Simulation summary

DFT-PBEsol run on Ba2STe in P4/mmm finished: lowest zone-center optical phonon frequency (negative if imaginary) = 42.04 cm-1
DFT-PBEsol run on hexagonal LiO in P63/mmc, +0.8% biaxial strain in the (0001) plane finished: lowest zone-center optical phonon frequency (negative if imaginary) = 133.6 cm-1, lattice contribution to the thermal conductivity normal to the c axis at 300 K = 5.632 W m-1 K-1
DFT-HSE06 run on Zr2AgIn in P4/mmm finished: Debye temperature derived from elastic moduli = 263.8 K
DFT-HSE06 run on monoclinic Bi1 Br4 Cd1 Cl2 In1 in C2, no. 5 finished: formation enthalpy = -0.97 eV per atom
DFT-r2SCAN run on tetragonal Ag1 Cu2 Sb1 Te4 in I-42m, no. 121, at 6 GPa (remark: without LO-TO splitting) finished: highest optical phonon frequency at Γ = 213 cm-1
DFT-r2SCAN run on trigonal S2 Se2 W1 Zr1 in P3m1, no. 156, using the WVS2Se2 cell parameters finished: DOS near E_F (about ±0.2 eV) = 0.230 states/eV per atom
AM05 run on hexagonal Ag1 Rb1 Te1 in P-6m2, no. 187 finished: computed VBM–CBM gap = 0.35 eV
PET-OMat-S (machine-learned potential) run on trigonal Cd3 Mn3 S2 Se4 in P-3m1, no. 164 (remark: not the ground state) finished: Hill shear modulus = 30.13 GPa, Young's modulus E in the Hill approximation = 77.54 GPa, C11 = 100.3 GPa, C12 = 39.27 GPa, C13 = 40.89 GPa, C33 = 102.4 GPa